Calculated properties

According to GGA-PBEsol, Ge2N2O [Imm2] has a lowest optical phonon frequency at Γ (imaginary shown as negative) of 178.2 cm^-1, an ε$_∞$ (isotropic average) of 4.148 and a zero-frequency electronic refractive index (directional average) of 2.037. Measurements on Ge2N2O (phase not stated) find a refractive index of 1.8 (film, GeO2 layer nitrided by long ammonia anneal).
At the GGA-PBE level, CoAl3 [P4/mmm] (+1.2% uniaxial strain along [100]) shows a lowest optical phonon frequency at Γ (imaginary shown as negative) of 90.88 cm^-1.